{"formula": "Si: the Si(001) surface with 1 B, 1 Cl and 2 H added, structure cf9cce", "xc": "PBEsol", "energy from the start [eV]": -3.71}
{"formula": "HfO2: the (−111) surface of monoclinic HfO2 with 1 N and 3 H added, and 2 O removed, structure 8a577f", "xc": "PBEsol", "energy from the start [eV]": -1.92}
{"formula": "SiO2: α-quartz with 1 O and 1 H added, in charge state +1, structure d23bab", "xc": "PBEsol", "energy from the start [eV]": 0.88}
{"formula": "SiC: 4H-SiC with 1 Al and 2 C added, and 2 Si removed, in charge state −1, structure 5d4767", "xc": "PBEsol", "energy from the start [eV]": -2.80}
{"formula": "Ru: the Ru(0001) surface with 1 B and 2 C added, structure 90a29c", "xc": "PBEsol", "energy from the start [eV]": -0.57}